Calculated properties

Compound  Space group  System  Method  Remark  Average electron effective mass [m0]
Al2GeS  I-42d  2 GPa  DFT-PBEsol  -  0.29
BaAsBS4  C2/m  -  DFT (r2SCAN)  -  0.70
Sn2S3Se  P3m1  (0001) biaxial strain, ε = +1%  rev-vdW-DF2  -  0.34
NbSeSH  R3m  -3% [11-20] uniaxial strain  DFT (LDA)  doubtful  0.63
C4H6Cl10Si4  P-1  -  DFT (LDA)  -  0.97
GaAlBP3  Cm  -  DFT (LDA)  -  0.34
C2F3N  Cmc2_1  3 GPa  TASK  -  2.25
CsLaSn2O6  P4/mmm  -  DFT-PBEsol  -  0.18
MgCd2Cl6  C2/m  -  hybrid DFT (HSE06)  -  0.41
V4Co5Sb5  I-4  (100) biaxial strain, ε = +2%  DFT (r2SCAN)  doubtful  1.20
Ge4SeTe3  Cm  -  DFT-PBEsol  -  0.18
Al8PAs5Sb2  R3m  +1% biaxial strain in the (11-20) plane, other dimensions held  DFT (r2SCAN)  doubtful  0.35
C6H18AlCl3N2  Pnma  -1% uniaxial strain along [100]  r2SCAN+D3(BJ)  -  1.18
CaSn2O5  C2/c  -  GLLB-SC  -  0.37
ZrPtS4  P-1  -  TASK  -  1.26
PbCdTe2  R3m  -  DFT (LDA)  -  0.39
GeTiO3  P4mm  16 GPa  DFT (r2SCAN)  doubtful  0.95
C6H22Br4N2Sn  P-1  2 GPa  vdW-DF-cx  -  1.18
KCdCl2Br  P4/mmm  -  DFT (r2SCAN)  -  0.25
CuMnO2  P-1  +2% strain along [100], no Poisson relaxation  DFT (r2SCAN)  -  1.04
LuBiC3N6  R3  +2% biaxial strain in the (0001) plane  LAK  -  1.20
C2Cl3N  Cmc21  at 3 GPa  HSE06+D3  -  1.11
Sc2PbZrO6  R3  -  DFT-PBEsol  -  1.29
CsIrS2  P63/mmc  -  hybrid DFT (HSE06)  -  0.38